Simulation summary

Formula	Symmetry	Case	Method	Remark	Result
hydroxyl-covered monoclinic HfO2(-111) with OH densities of 2.3 nm⁻² (terminal) and 2.3 nm⁻² (bridging)	-	F atom (bonded to Ti; accepting an H bond from O; one of 2 alike) of intact adsorbed TiF4, coverage 0.76 × 10¹⁴ cm⁻²	HSE06 ΔSCF on r²SCAN+rVV10 geometries	not checked against measurements	F 1s binding energy minus that of F bonded to Ti in gaseous TiF4 -3.06 eV
Rh(110) with subsurface interstitial S	-	S areal density 1.6 nm⁻², energetically preferred site between 2.15 and 4.3 Å deep	BEEF-vdW on rescaled rev-vdW-DF2 geometries	the same calculation in rev-vdW-DF2 missed its lab check on pure metals; metastable, as a structure with a displaced host atom lies lower	S absorption energy relative to H2S(g) − H2(g) (negative if exothermic) 1.98 eV; energy with respect to surface-adsorbed S 4.08 eV
β-SiC	-	C-site B adjacent to Si-site B, 3C polytype, charge -1, spin 1/2, about C3v symmetry, nucleus: Si with 3 C at 1.89 to 1.92 Å and 1 B at 1.93 Å, 1.93 Å from the atom with the most spin, mean of 3 alike	HSE06 hybrid DFT	-	Voronoi spin population of the atom 0.013 electrons; l = 0 projected spin population in the atom's PAW sphere -0.001 electrons; spin-up minus spin-down p occupation in the atom's PAW sphere -0.001 electrons; N_d↑ − N_d↓ in the atom's PAW sphere 0.006 electrons
InGaZnO4	P2/m, monoclinic	Zn-site Li adjacent to interstitial F, Ga and Zn ordered in rows, charge +1, spin 3/2, about C1 symmetry, nucleus: Ga with 5 O at 1.85 to 2.07 Å, 4.31 Å from the atom with the most spin	HSE06 hybrid DFT	-	⁶⁹Ga quadrupole coupling constant 10.8 MHz; η_EFG 0.86; Voronoi spin population of the atom -0.013 electrons; l = 0 projected spin population in the atom's PAW sphere -0.007 electrons; spin-up minus spin-down p occupation in the atom's PAW sphere -0.010 electrons; N_d↑ − N_d↓ in the atom's PAW sphere 0.001 electrons
cleavage of CHC* into C2* and H* on CsCl-structured RuSi(110) with Ru/Si termination and 14.4 preadsorbed Si per nm²	-	A = 0.97 nm²	harmonic transition-state theory on rev-vdW-DF2	this method missed its lab check on clean surfaces' barriers; the surface itself rearranges; the barrier may be too high, as the path starts above the reactants' lowest state	log10 of the reverse rate constant in s⁻¹ at 300 °C, per site at unit coverages 2.4
monolayer PtS2 on a polar monolayer of CuGaP2Se6	-	√3×√3 on 1×1 cells, rotated by 30°, the polar layer strained to fit, the polar layer's dipole away from PtS2, which lies on its side without the Cu	optB86b-vdW	not checked against measurements; the polarity is only the starting one, as the polar layer doesn't keep both	electrostatic potential jump across the slab, top minus bottom vacuum -0.463 V
rutile GeO2	-	Ge-site Hg, 0 charge state, total spin 1, close to D2h	r²SCAN on HSE06 geometries	-	integrated spin density summed over all Ge sites 0.00 electrons; integrated spin density summed over all Hg sites 0.52 electrons; integrated spin density summed over all O sites 1.49 electrons
Si-terminated HfSi(210) (lattice constants b < c < a) with adsorbed SiFI3	-	-	detailed balance with unit sticking on rev-vdW-DF2	this method missed its lab check on binding energies; an adsorbate has partly split; some starts fell apart, so it may be short-lived	log10 of the desorption rate constant in s⁻¹ at 200 °C -12.1; log10 of the desorption rate constant in s⁻¹ at 300 °C -7.2; log10 of the desorption rate constant in s⁻¹ at 400 °C -3.8
N(CH3)2 adsorbed on Al/Rh-terminated RhAl(110) precovered with 15.8 Al per nm²	-	1.01 nm² cell	optB88-vdW//rev-vdW-DF2	the same calculation in rev-vdW-DF2 missed its lab check on clean surfaces; the surface itself rearranges	formation energy taking CH4(g), NH3(g) and H2(g) as reference states 0.58 eV; coverage-induced change in adsorption energy from the clean surface (positive if weaker) -0.70 eV
the aqueous cleavage of the Al-As bond of Al(OH)2(H2O)-AsH2 (a cluster model of AlAs) by HBr	-	3 further explicit waters, etchant at 1 mol/L, its parts already together, direct path with no adduct	ωB97M-V/SMD//B3LYP-D4	this method missed its lab check; the metal has fewer neighbors than in many solids, so may react far more easily than its film; the metal may hold too few waters; ωB97M-V's barriers on metals are below measured ones	overall free-energy barrier ΔG‡ (25 °C, largest climb from the reactants or any earlier minimum) 52.3 kJ mol⁻¹; lg(k/s⁻¹) per bond from Eyring theory at 25 °C and c(preassociated etchant) = 1 mol/L 3.6
clean Cu(111) surface	-	surface Cu atom (bonded to 9 Cu, and to N of the adsorbate; 0.3 Å above the adsorbate-free surface's top heavy atom; one of 3 alike) beside intact adsorbed Mo(NtBu)2(NMe2)2, coverage 0.67 × 10¹⁴ cm⁻²	r²SCAN on r²SCAN+rVV10 geometries	-	ground-state QTAIM charge of Cu 0.09 e; final-state Bader charge of Cu, including the core-hole charge 0.58 e; spread of initial-state Cu 2p3/2 binding-energy shifts over like sites (maximum minus minimum) 0.31 eV
one Mn adatom at the A step of Ti(0001), the step with a square microfacet	-	-	r²SCAN+rVV10	this method missed its lab check on barriers; the adatom is metastable, as it's lower once it enters or rearranges the surface; it may sink or react before it hops; functionals disagree on its spin	ledge diffusion barrier, hopping at the foot of the step 0.349 eV; barrier for adatom descent by rolling over the step edge, from the upper-edge site 1.023 eV; exchange barrier for interlayer transport down the step, measured from the upper-edge site 0.304 eV
wurtzite AlN	P63mc, hexagonal	Al-site Ti, neutral spin-1/2 defects at 1×10²⁰ cm⁻³, direction-averaged	HSE06 (partly with r²SCAN force constants) + T-matrix and Boltzmann transport	the same calculation in r2SCAN missed its lab check; leaves out scattering by the defect's spin or reorientation	k_L (T = 200 K) 239 W/m-K
the gas-phase protolysis Ta(CH3)3Cl2 + HI → Ta(CH3)3ClI + HCl	-	-	transition-state theory with Eckart tunneling on PBE0-D3(BJ)//ωB97X-D3(BJ)	the same calculation in ωB97M-V missed its lab check on rates	log10 of the high-pressure-limit rate constant (cm³ molecule⁻¹ s⁻¹) at 100 °C -21.4; log10 of the high-pressure-limit rate constant (cm³ molecule⁻¹ s⁻¹) at 200 °C -19.7; log10 of the high-pressure-limit rate constant (cm³ molecule⁻¹ s⁻¹) at 300 °C -18.5; log10 of the high-pressure-limit rate constant (cm³ molecule⁻¹ s⁻¹) at 400 °C -17.7
zinc-blende GaAs	F-43m, cubic	As-on-Ga antisite defect adjacent to Ga-site Be, ground-state structure at each charge state q	r2SCAN meta-GGA	-	lowest principal elastic dipole moment at charge -1 and E_F = E_v (positive sign: defect expands the lattice) -1.8 eV; median eigenvalue of P_ij for q = -1 and E_F = E_v (positive = lattice expansion) -1.3 eV; highest elastic dipole principal value for the defect with charge -1, Fermi level at the top of the valence band (expansion positive) 0.8 eV
migration of the cyclic ligand from Ru(cyclo[CCHCHCHCHCH])* onto the Al/Ru-terminated RuAl(110) surface, leaving a bare Ru adatom	-	-	harmonic transition-state theory on rev-vdW-DF2	this method missed its lab check on barriers; an adsorbate's ring lies on the surface, and has nearly left its metal; the saddle has no imaginary mode on a rigid slab	log₁₀ of the forward rate constant k_f (s⁻¹) at 200 °C -1.3; log₁₀ of the forward rate constant k_f (s⁻¹) at 300 °C 1.1; log₁₀ of the forward rate constant k_f (s⁻¹) at 400 °C 2.9
HfN	Fm-3m, cubic	vacancy-mediated migration of Ge, replacing nitrogen, with a nitrogen-site vacancy as its partner	PBEsol on r²SCAN geometries	not checked against measurements; activation energies built on it missed their lab check	E_m (3D) 3.69 eV; energy of the highest solute–vacancy exchange transition state above the lowest-energy solute–vacancy pair 3.69 eV
SrF2(111) facet	-	reaction Sr(CF3COO)* + F* + CF3COOH(g) → Sr(CF3COO)2* + HF(g) at a top Sr atom (originally bonded to 7 F), cell area 1.29 nm²	HSE06-D3(BJ)//r²SCAN+rVV10	not checked against measurements	reaction energy of the ligand's uptake -0.18 eV
aqueous cleavage of the Si-Si bond of SiF3-SiH2CH3 (a cluster model of carbon-doped silicon) by HF2⁻	-	microsolvated by 3 extra waters, 1 mol/L etchant, associative route	ωB97M-V/C-PCM//B3LYP-D4	this method missed its lab check	overall free-energy barrier ΔG‡ (25 °C, largest climb from the reactants or any earlier minimum) 88.6 kJ mol⁻¹; lg(k/s⁻¹) per bond from Eyring theory at 25 °C and c(etchant) = 1 mol/L -2.7
amorphous GaZnO_x (Ga/Zn = 1/2)	-	Zn atom (bonded to 4 O; 3.72 Å from the defect) at an O vacancy (charge +2; the missing O was bonded to 4 Zn; nearest metals Zn at 2.2 Å, Zn at 2.6 Å, Zn at 2.8 Å, Ga at 3.1 Å and Zn at 3.3 Å)	HSE06 on r²SCAN geometries	such values missed their lab check; a learned potential made the glass; includes a lasting rearrangement of the glass	⁶⁷Zn quadrupole coupling constant (C_Q) 16.1 MHz
clean Ru(0001) surface	-	C atom (bonded to H and 2 C, and to Ru of the surface; one of 3 alike) of intact adsorbed aniline, coverage 0.99 × 10¹⁴ cm⁻²	PBEsol ΔSCF on r²SCAN+rVV10 geometries	not checked against measurements	core-level C 1s binding-energy shift (relative to C bonded to H and 2 C in gaseous aniline, a mean over 3 such atoms, after adding the adsorbate-free surface's work function) -0.09 eV
bare Ni(111) surface	-	ordered monolayer of the thiol C11H24OS (R-SH → RS* + ½ H2, R = 11-hydroxyundecyl), coverage 5.5 molecules nm⁻², 2 per surface cell	BEEF-vdW on rev-vdW-DF2 geometries	not checked against measurements; uncertain by about 0.2 μB	m_spin(coated FM slab) − m_spin(uncoated FM slab) -0.2 μB per molecule
gaseous AlBr3(NCMe)	-	name: (acetonitrile)tribromoaluminium	binary-encounter-Bethe (BEB) theory on G0W0 levels//ωB97X-D3(BJ)	not checked against measurements	electron-impact TICS at 10 eV 0.0276 Å²; electron-impact TICS at 12 eV 1.73 Å²; electron-impact TICS at 15 eV 5.38 Å²; electron-impact TICS at 20 eV 10.7 Å²; electron-impact TICS at 30 eV 17.5 Å²; electron-impact TICS at 50 eV 22.1 Å²
amorphous Ga-Zn oxide (Ga:Zn = 2:1)	-	Ga atom (bonded to 5 O; 2.39 Å from the defect) at interstitial H (charge -1; as a hydroxyl; nearest metals Ga at 2.4 Å, Ga at 2.4 Å, Ga at 2.7 Å, Zn at 2.8 Å and Ga at 3.1 Å)	HSE06 on r²SCAN geometries	such values missed their lab check; a learned potential made the glass; metals trap two of the electrons; includes a lasting rearrangement of the glass	quadrupole interaction constant C_Q of the ⁷¹Ga nucleus -20.4 MHz